Calculated properties

According to r²SCAN, SrCaSi2O6 (space group Fm-3m) (no spin) has a density of 4.91 g/cm³ and a cohesive energy of 6.05 eV/atom.

At the r²SCAN level, VIrO4 (space group P21212, #18) shows a density of 8.63 g/cm³, an energy above competing phases of 59 meV/atom and a cohesive energy of 5.60 eV/atom.